Computed values

crystal, symmetry, system, functional, result
SnCSe₄, "C2/m, no. 12", -, GGA-PBEsol, mean distance from the Se site to its first shell of neighbours 2.142 Å
ordered W₀.₈₇₅Mo₀.₁₂₅, "P4̄m2, no. 115", -0.8% strain applied along the [001] axis, GGA-PBE, mean transverse strain 0.163 %
NaNbS₂, "P6₃/mmc, no. 194", -, PET-MAD-S 1.6 (machine-learned potential), lowest optical phonon at the zone centre (negative if imaginary) 55.97 cm⁻¹
ordered MoS₁.₂₅Te₀.₇₅, "Pm, no. 6", +3% strain applied along the [010] axis, PBE+rVV10L, calculated band gap 0.17 eV